HISS gives tetragonal AgAuCdSiS<sub>4</sub> [I-4] (remark: doubtful: the cell and its end members may not have kept one structure) an energy of mixing ΔE<sub>mix</sub> (reference states: Ag<sub>2</sub>CdSiS<sub>4</sub> and Au<sub>2</sub>CdSiS<sub>4</sub>, both in space group I-42m) of -0.683 meV per atom.